The O-N pair (OC–NC) in 4H-silicon carbide (4H polytype, charge 0, spin 1/2, on the hexagonal site of C and the quasi-cubic site of C, about Cs symmetry, nucleus: C with 4 Si at 1.87 Å, 1.87 Å from the atom with the most spin, mean of 2 alike) was studied in HSE06 (remark: this charge is never the stable one), where its smallest-magnitude principal value of the ¹³C hyperfine tensor equals 10.8 MHz, its principal ¹³C hyperfine coupling constant of intermediate magnitude equals 11.7 MHz, its largest-magnitude principal value of the ¹³C hyperfine tensor equals 20.6 MHz and its core spin-polarisation contribution to the ¹³C Fermi contact term equals -2.30 MHz. Within B3LYP-D4/C-PCM, the first intermediate in the aqueous cleavage of the Si-Si bond of SiF3-SiH3 (a cluster model of silicon) by OH⁻ (3 further explicit waters, etchant at 1 mol/L, associative path; at this point: adduct) is found to have an interatomic distance r(Si-Si) for the bond to the departing group of 2.346 angstrom, a new-bond length d(Si–O) of 1.856 angstrom and an entering group–reaction centre–leaving group bond angle of 92 degrees. Within HSE06+rVV10 on r2SCAN+rVV10 geometries, one Ir atom on defect-free freestanding single-layer 1T-ZrS2 (remark: the same calculation in r2SCAN+rVV10 missed its lab check) is found to have a binding energy at the most stable site, relative to the free atom (positive = bound) of 5.13 eV. Within r2SCAN+rVV10, the etch step (*O)2SiF2 + HF(g) → (*O)SiF3 + *OH (HF breaking the Si-O back bond; once the site has reacted with 1 HF) on α-cristobalite SiO2(101) with 4.9 single silanols per nm² (1.63 nm² cell) is found to have a ZPE correction to the activation energy from the adsorbed state of -0.07 eV, a ΔZPE‡ (separated reactants → TS) of 0.01 eV, a change in zero-point energy on adsorption, before reaction of 0.08 eV and a reaction ZPE change, ΔZPE_rxn (product minus separated reactants) of 0.10 eV. Within PBE0-D3(BJ)//ωB97X-D3(BJ), the gas-phase dissociation SbEt2 → SbEt + C2H5 (remark: not checked against measurements) is found to have a 0 K bond dissociation energy of 2.07 eV. Within RPBE//rev-vdW-DF2, SiBrCl adsorbed on Si-terminated C49-TiSi2(021) (axes a < c < b) (remark: the same calculation in rev-vdW-DF2 missed its lab check; some starts fell apart, so it may be short-lived) is found to have a formation energy relative to HCl(g), SiH4(g), HBr(g) and H2(g) of -1.59 eV. Within PBEsol ΔSCF on HSE06 geometries, a Si atom (bonded to 4 C at 1.86 to 1.99 Å; 0.8 Å into the 4H-SiC from the interface at the Si face (0001) of 4H-SiC) in a stack of 4H-SiC with SiO2 films on its polar faces (model 3) (remark: atoms' shifts narrowly missed their lab check; one small model of the interface; the frozen core made Si's shifts 12% too large in test molecules) is found to have a Si 2p binding energy shift relative to the average inside the 4H-SiC of -0.08 eV, an initial-state Si 2p CLS relative to the 4H-SiC interior mean of -0.06 eV and a total minus initial-state Si 2p core-level shift (both relative to the mean line inside the 4H-SiC) of -0.02 eV. Within ωB97M-V//ωB97X-D3(BJ), the gas-phase dissociation Ti(C5Me5)(OMe)⁻ → Ti(C5Me5)⁻ + OCH3 (remark: not checked against measurements; a ground state's spin is unsure; more diffuse functions might bind the anion more) is found to have a dissociation energy (T = 0 K) of 4.55 eV.